Simulation summary

crystal; symmetry; case; functional; remark; result
ScZrRuCu; F-43m; in the ScZrRuIr lattice; DFT (PBEsol); doubtful; mean Fermi velocity 4.091 10⁵ m/s
Sc2AuIn; P4/mmm; -; r2SCAN meta-GGA; doubtful; mean Fermi velocity 3.828 10⁵ m/s
Ba3La; Cmmm; -; r²SCAN+SOC; doubtful; mean Fermi velocity 2.487 10⁵ m/s
ordered Mg0.5Zn0.5Pt; P4/mmm; -; DFT (PBEsol); doubtful; mean Fermi velocity 8.231 10⁵ m/s
PdSnBi2; Cmmm; -; DFT (PBEsol); doubtful; mean Fermi velocity 8.263 10⁵ m/s
Pd3Au; Pmm2; -; HSE06 hybrid DFT; doubtful; mean Fermi velocity 3.214 10⁵ m/s
Sr2CuSi; R3m; in the Sr2CuGa lattice; r2SCAN meta-GGA; doubtful; mean Fermi velocity 3.232 10⁵ m/s
LaCu; R-3m; -; rSCAN; doubtful; mean Fermi velocity 2.726 10⁵ m/s
ordered CuIn0.5Ga0.5; P4/mmm; -; DFT (PBEsol); doubtful; mean Fermi velocity 8.602 10⁵ m/s
Ni2AgZn; Fm-3m; at 16 GPa; DFT-LDA; doubtful; mean Fermi velocity 5.836 10⁵ m/s
Cu3Au-type VPt3; -; uniaxial [111] strain of +1%; DFT (PBEsol); doubtful; mean Fermi velocity 2.482 10⁵ m/s
ordered Sr0.5Ca0.5F; R-3m; -; DFT-LDA; doubtful; mean Fermi velocity 2.807 10⁵ m/s
PtRhIn2; P4/mmm; -; DFT-LDA; doubtful; mean Fermi velocity 6.031 10⁵ m/s
YGa; Cmcm; -; HSE06 hybrid DFT; doubtful; mean Fermi velocity 3.220 10⁵ m/s
tin monotelluride; P42/mmc; in the PtTe lattice; DFT (PBEsol); -; "mean Fermi velocity 7.710 10⁵ m/s; Drude plasma energy (mean over directions) 5.744 eV; Drude plasma energy (in the basal plane) 5.624 eV; Drude plasma energy (along c) 5.976 eV; resistivity times mean free path, ρλ (mean over directions) 12.99 10⁻¹⁶ Ω m²; resistivity times mean free path, ρλ (in the basal plane) 13.61 10⁻¹⁶ Ω m²"
TiZr3; Pmm2; -; HSE06 hybrid DFT; doubtful; mean Fermi velocity 4.236 10⁵ m/s